compound  space group  system  method  remark  result
Hf3P2(010) surface  Pnma  film thickness 3.6 Å  GGA-PBEsol  -  E_vac − EF 3.51 eV
sanmartinite (ZnWO4)  -  (001) face, film thickness 7.5 Å  GGA-PBEsol  -  electron affinity 4.70 eV
LaH2  -  (111) film, about 10 Å thick, with I for the outermost H  GGA-PBEsol  -  vertical distance between the top and bottom atoms 10.76 Å; dNN between a substituted site and the rest of the film 3.188 Å
ordered Sc0.75Al0.25N(11-20) surface  R-3m  film thickness 6.2 Å  HSE  -  ionization potential 4.27 eV
δ-TiH2  -  O_H defect, 1 out of 16  SevenNet-l3i5 (machine-learned potential)  -  ΔE_sub -3.09 eV
InGaN2  P3m1  (11-20) surface, 10.1 Å film  WC  -  ionization potential 5.36 eV
TiWCP(11-20) surface  R3m  film thickness 9.4 Å  rVV10  doubtful: it includes the strain energy of another functional's geometry  γ_surf 2.14 J/m2
BaSr4  R-3m  neutral Sr vacancy (next to 12 Sr), 35-atom cell  LAK  -  electronic DOS in a window of about ±0.4 eV centered on the Fermi energy 1.227 states/eV per atom